Simulation summary

harmonic transition-state theory on r2SCAN+rVV10//rev-vdW-DF2 run on C2H2* → CHC* + H* on Pt(111) (remark: the same calculation in rev-vdW-DF2 missed its lab check on barriers) finished: log10 of the forward rate constant in s⁻¹ (200 °C) = 1.6, log10 of the forward rate constant in s⁻¹ (300 °C) = 3.6, log10 of the forward rate constant in s⁻¹ (400 °C) = 5.1, log10 of the backward rate constant in s⁻¹ (300 °C, per site at unit coverages) = 6.0, log10 of the reaction probability per collision from the gas (300 °C) = 0.0
harmonic transition-state theory on rev-vdW-DF2 run on CNH* dissociation to CN* + H* over ε-TaN(10-11) with N termination (remark: this method missed its lab check on barriers; a much lower path may exist) finished: log10 of the forward rate constant in s⁻¹ (200 °C) = 2.7, log10 of the forward rate constant in s⁻¹ (300 °C) = 4.7, log10 of the forward rate constant in s⁻¹ (400 °C) = 6.1, log10 of the backward rate constant in s⁻¹ (300 °C, per site at unit coverages) = -2.5
harmonic transition-state theory on RPBE//rev-vdW-DF2 run on H atom transfer from adsorbed SiH3 to the Si-terminated TaSi2(10-12) surface, leaving SiH2* finished: log10 of the forward rate constant in s⁻¹ (200 °C) = 11.9, log10 of the forward rate constant in s⁻¹ (300 °C) = 12.0, log10 of the forward rate constant in s⁻¹ (400 °C) = 12.2, log10 of the backward rate constant in s⁻¹ (300 °C, per site at unit coverages) = 9.7
harmonic transition-state theory on r2SCAN+rVV10//rev-vdW-DF2 run on the reaction Ir(EtCp)(CO)* → Ir(CO)* + (EtCp)* on Ir(111) (remark: the same calculation in rev-vdW-DF2 missed its lab check on barriers) finished: log10 of the forward rate constant in s⁻¹ (200 °C) = 5.6, log10 of the forward rate constant in s⁻¹ (300 °C) = 6.7, log10 of the forward rate constant in s⁻¹ (400 °C) = 7.5, log10 of the backward rate constant in s⁻¹ (300 °C, per site at unit coverages) = 9.2
harmonic transition-state theory on optB88-vdW//rev-vdW-DF2 run on reaction Ru(C6H6)(tmm)* → Ru(C6H6)* + tmm* on Ru(0001), tmm: trimethylenemethane (remark: the same calculation in rev-vdW-DF2 missed its lab check on barriers; the path may rise further; only an estimate, as no saddle converged) finished: log10 of the forward rate constant in s⁻¹ (200 °C) = -6.8, log10 of the forward rate constant in s⁻¹ (300 °C) = -3.5, log10 of the forward rate constant in s⁻¹ (400 °C) = -1.2, log10 of the backward rate constant in s⁻¹ (300 °C, per site at unit coverages) = -28.0, log10 of the reaction probability per collision from the gas (300 °C) = -5.7
harmonic transition-state theory on r2SCAN+rVV10//rev-vdW-DF2 run on CH2* dissociation to CH* + H* over the Ru/Si-terminated CsCl-type RuSi(110) slab (remark: the same calculation in rev-vdW-DF2 missed its lab check on barriers) finished: log10 of the forward rate constant in s⁻¹ (200 °C) = 10.6, log10 of the forward rate constant in s⁻¹ (300 °C) = 11.0, log10 of the forward rate constant in s⁻¹ (400 °C) = 11.3, log10 of the backward rate constant in s⁻¹ (300 °C, per site at unit coverages) = 11.1
harmonic transition-state theory on r2SCAN+rVV10//rev-vdW-DF2 run on surface reaction MoO(acac)(ads) → Mo(acac)(ads) + O(ads) on Mo(111), acac: acetylacetonate (remark: the same calculation in rev-vdW-DF2 missed its lab check on barriers) finished: log10 of the forward rate constant in s⁻¹ (200 °C) = 2.8, log10 of the forward rate constant in s⁻¹ (300 °C) = 4.6, log10 of the forward rate constant in s⁻¹ (400 °C) = 5.9, log10 of the backward rate constant in s⁻¹ (300 °C, per site at unit coverages) = 6.8
harmonic transition-state theory on rev-vdW-DF2 run on reaction Ti(CH3CH(CH3)O)2(NH2)* → Ti(CH3CH(CH3)O)2* + NH2* on N/Ti-terminated TiN(100) (remark: this method missed its lab check on barriers) finished: log10 of the forward rate constant in s⁻¹ (200 °C) = -0.8, log10 of the forward rate constant in s⁻¹ (300 °C) = 1.6, log10 of the forward rate constant in s⁻¹ (400 °C) = 3.3, log10 of the backward rate constant in s⁻¹ (300 °C, per site at unit coverages) = 10.0
harmonic transition-state theory on RPBE//rev-vdW-DF2 run on decomposition of surface-bound Nb(CH2) to Nb* and CH2* on Si-terminated NbSi2 (10-12) finished: log10 of the forward rate constant in s⁻¹ (200 °C) = 4.5, log10 of the forward rate constant in s⁻¹ (300 °C) = 6.0, log10 of the forward rate constant in s⁻¹ (400 °C) = 7.0
harmonic transition-state theory on r2SCAN+rVV10//rev-vdW-DF2 run on the reaction H2O* + Cl* → HCl* + OH* on Si-terminated tetragonal MoSi2(112) (remark: the same calculation in rev-vdW-DF2 missed its lab check on barriers; a lower minimum lies just before the saddle) finished: log10 of the forward rate constant in s⁻¹ (200 °C, per site at unit coverages) = 9.7, log10 of the forward rate constant in s⁻¹ (300 °C, per site at unit coverages) = 10.0, log10 of the forward rate constant in s⁻¹ (400 °C, per site at unit coverages) = 10.3
harmonic transition-state theory on optB88-vdW//rev-vdW-DF2 run on CH3NCH* → CH3NC* + H* on C49 TiSi2(021) (Si-terminated, a < c < b setting) (remark: the same calculation in rev-vdW-DF2 missed its lab check on barriers) finished: log10 of the forward rate constant in s⁻¹ (200 °C) = 5.9, log10 of the forward rate constant in s⁻¹ (300 °C) = 7.1, log10 of the forward rate constant in s⁻¹ (400 °C) = 7.9, log10 of the backward rate constant in s⁻¹ (300 °C, per site at unit coverages) = 9.1
harmonic transition-state theory on optB88-vdW//rev-vdW-DF2 run on reaction Al(acac)(CH3)2* → Al(acac)(CH3)* + CH3* on Al-terminated RuAl(100), acac: acetylacetonate (remark: the same calculation in rev-vdW-DF2 missed its lab check on barriers; no saddle, as the path falls straight to the products) finished: log10 of the forward rate constant in s⁻¹ (200 °C) = 6.7, log10 of the forward rate constant in s⁻¹ (300 °C) = 7.6, log10 of the forward rate constant in s⁻¹ (400 °C) = 8.2, log10 of the backward rate constant in s⁻¹ (300 °C, per site at unit coverages) = 7.1, log10 of the reaction probability per collision from the gas (300 °C) = 0.0